Computed values

- PtCoOSe (space group R3m): PBE lowest optical phonon at the zone centre (negative if imaginary) 104.5 cm⁻¹
- TaMoN2 (space group P-3m1, No. 164): PET-OMAD-S (machine-learned potential) lowest optical phonon at the zone centre (negative if imaginary) 156.8 cm⁻¹
- InBNSb (space group P3m1): PBEsol lowest optical phonon at the zone centre (negative if imaginary) 62.31 cm⁻¹
- Pd2InSb (space group Pmn21, No. 31): PET-OMat-S (machine-learned potential) lowest optical phonon at the zone centre (negative if imaginary) 60.78 cm⁻¹
- WVO4 (space group Cmmm, No. 65): LDA lowest optical phonon at the zone centre (negative if imaginary) 140.2 cm⁻¹
- HfSiC2 (space group R3m, No. 160): PBEsol lowest optical phonon at the zone centre (negative if imaginary) 125.4 cm⁻¹
- ordered In0.6Al0.4P0.8As0.2 (space group R3m, No. 160): LDA lowest optical phonon at the zone centre (negative if imaginary) 38.42 cm⁻¹
- SrZrO2 (space group R3m): MACE-MPA-0 (machine-learned potential) lowest optical phonon at the zone centre (negative if imaginary) 96.94 cm⁻¹
- ordered Si1.5Ge0.5C (space group I-4m2, No. 119): PBEsol lowest optical phonon at the zone centre (negative if imaginary) 112.4 cm⁻¹
- TiNbRu4Al2 (space group R-3m, No. 166): PBEsol lowest optical phonon at the zone centre (negative if imaginary) 145.2 cm⁻¹
- ordered Hf0.5Ti0.5Si2 (space group F222, No. 22): PET-OMat-S (machine-learned potential) lowest optical phonon at the zone centre (negative if imaginary) 152.4 cm⁻¹
- Si3Ge2Sn (space group P3m1): PET-OMat-S (machine-learned potential) lowest optical phonon at the zone centre (negative if imaginary) 51.47 cm⁻¹